First-principles data

compound & space group & system & method & remark & electronic DOS in a window of about ±0.2 eV centered on the Fermi energy [states/eV per atom] \\
\hline
Pt2CdZn & - & (110) film, ca. 8 Å thick, outermost cadmium exchanged for indium & DFT-LDA & - & 0.484 \\
SbNbSe4 & P2/m & sheet, 2 monolayers & PBE+D3(BJ) & - & 0.195 \\
VCoSi & Pnma & (010) face, t_film = 7.0 Å & DFT (PBEsol) & - & 1.258 \\
δ′-Ti2N & I41/amd & (110) surface, 7.3 Å film & DFT (PBEsol) & - & 0.888 \\
B2 AlNi & - & (110) face, t_film = 4.1 Å & DFT-LDA & - & 0.701 \\
NaHg & Cmcm & (001) surface, 8.0 Å film & PBEsol+D3(BJ) & - & 0.389 \\
Hf3Se5Te & Cm & sheet, 2 monolayers & optB86b-vdW & doubtful & 0.092 \\
FeB-type titanium monosilicide & Pnma & (100) face, t_film = 12.9 Å & DFT (PBE) & - & 0.525 \\